First-principles data

r2SCAN+D3(BJ)-ATM run on Pt3Si in C2/m, -3% biaxial strain in the (100) plane finished: volume = 14.5 Å³ per atom
PET-MAD-S 1.6 (machine-learned potential) run on orthorhombic In2NiLu in Cmcm, No. 63, +2.4% (001) biaxial strain finished: volume = 20.0 Å³ per atom
HSE06 run on CdHgZn4S6 in P3m1 finished: volume = 21.9 Å³ per atom
r2SCAN run on Au2Cu3NiGa2 in Amm2 finished: volume = 13.7 Å³ per atom
HISS run on tetragonal GaAlCo2Ta8 in P422, No. 89 finished: volume = 16.1 Å³ per atom
MACE-MPA-0 (machine-learned potential) run on NiCu5 in P-3m1 finished: volume = 11.8 Å³ per atom
PET-OMat-S (machine-learned potential) run on Os4FeGa5 in P4/mmm finished: volume = 13.9 Å³ per atom
PET-OMat-S (machine-learned potential) run on tetragonal Pd9Mn2Zr in P4/mmm, No. 123 finished: volume = 15.5 Å³ per atom
PET-MAD-S 1.6 (machine-learned potential) run on orthorhombic Ag4Mg2CaSr in Pmm2, No. 25, -1.2% (010) biaxial strain finished: volume = 24.3 Å³ per atom
r2SCAN run on hexagonal PbCuDy in P63mc, No. 186 finished: volume = 22.6 Å³ per atom
PBEsol run on orthorhombic Cu2BeGeS4 in Ama2, No. 40 (remark: doubtful: it relaxed to a cell whose proportions differ from the given one's by over 8%) finished: volume = 17.0 Å³ per atom
PET-MAD-S 1.6+D3(BJ) (machine-learned potential) run on orthorhombic HgCdSeTe in Pmm2, No. 25, +1% (010) biaxial strain finished: volume = 32.0 Å³ per atom
PBEsol run on Sn4Pb2S3Te3 in P3m1 finished: volume = 27.8 Å³ per atom
rVV10 run on XeC2O4F2 in C2/m, -1.5% biaxial strain in the (100) plane finished: volume = 16.6 Å³ per atom
r2SCAN run on cubic GaCo6MgC2 in Fm-3m, No. 225, opposite spins on successive (111) layers finished: volume = 10.5 Å³ per atom
r2SCAN run on orthorhombic PbRb2Te2 in Ibam, No. 72 finished: volume = 47.2 Å³ per atom